First-principles data

According to AM05, CeAg2Ge2 (I4/mmm) (remark: doubtful) has an electronic density of states near the Fermi level (within about 0.2 eV) of 1.484 states/eV per atom and a spin polarization around the Fermi energy of 78.47 %.
According to GGA-PBEsol, AuIn (Cmmm, No. 65) (at 1.5 GPa) has an electronic density of states near the Fermi level (within about 0.2 eV) of 0.257 states/eV per atom and a ⟨v_F⟩ of 13.49 10⁵ m/s.
According to PBE0@PBE, ilmenite CdSnO₃ (R3̄, No. 148) has a calculated minimum direct energy gap of 3.489 eV. Experiment gives it a band gap of 3.07 eV (ilmenite).
According to TPSS, Hf3Zr3N4O6 (Cm) (+2% uniaxial strain along [010]) has a calculated minimum direct energy gap of 3.093 eV.
According to GGA-PBE, Ga3AlP2As2 (Cm) (+1.5% uniaxial strain along [001]) (remark: doubtful) has an average ε_∞ of 11.45 and an orientationally averaged refractive index in the long-wavelength limit of 3.384.
According to RPBE+D3, ordered GaTe₀.₂₅Se₀.₇₅ (P3m1, No. 156) (under biaxial strain of -3% in the (0001) plane) has an energy relative to the unstrained structure of 16.44 meV atom⁻¹ and an average in-plane stress (tensile positive) of -3.369 GPa.
At the GGA-PBEsol level, ordered Sn₀.₅Ge₀.₅O₂ (Cmmm, No. 65) (under biaxial strain of -1% in the (001) plane) shows a longest center-to-vertex distance in the Sn coordination polyhedron of 2.057 Å and a (001) out-of-plane strain of 0.728 %.
At the GGA-PBE level, Sn₂GeSiO₈ (C2, No. 5) (under biaxial strain of -1.5% in the (001) plane, other dimensions fixed) (remark: doubtful) shows an orientationally averaged effective hole mass (harmonic average) of 4.029 m0.
At the r2SCAN meta-GGA level, VHI (P6₃/mmc, No. 194) (at 8 GPa) shows an electronic density of states near the Fermi level (within about 0.2 eV) of 0.958 states/eV per atom, a spin polarization around the Fermi energy of 100 % and a maximum local spin moment of 2.572 μ_B.
According to GGA-PBE, Cd₃S₂Te (P3̄m1, No. 164) has a lowest optical phonon frequency at Γ (imaginary shown as negative) of 47.26 cm⁻¹.
At the r2SCAN meta-GGA level, ordered Hf₀.₅Zr₀.₅N (P6̄m2, No. 187) (uniaxial ε_[0001] = +3.6%, ε_⊥ = 0) shows an electronic density of states near the Fermi level (within about 0.2 eV) of 0.309 states/eV per atom.
At the DFT-LDA level, CoNbSe₄ (P6̄m2, No. 187) (remark: doubtful: it includes the strain energy of another functional's geometry) shows an enthalpy of formation of -0.56 eV atom⁻¹.